Calculated properties

Calculations on wurtzite-type AlN with calcium substituted on 4.17% and vanadium on 2.08% of the cation sites (zero stress, one Al45Ca2VN48 special quasirandom structure (SQS)) with r2SCAN+rVV10 yield a static permittivity perpendicular to c (at fixed strain) of 8.37 and a static permittivity along c (at fixed strain) of 10.00.
With PBEsol + Landauer transport, we obtain for S at the asymmetric grain boundary (Σ75, 52.2°, (3 -4 0)/(2 -11 10)) in face-centered cubic Cu (lowest-energy structure located, 2.09 solutes per nm²) (remark: the same calculation in r2SCAN missed its lab check on pure metals' clean boundaries; the solute changed the boundary's structure) a specific resistance added to the clean boundary's of 0.21 fΩ m², a specific resistance of 0.405 fΩ m², a mean electron reflection probability of 32.1 % and a Landauer conductance per area of 0.7934 ×10¹⁵ S/m².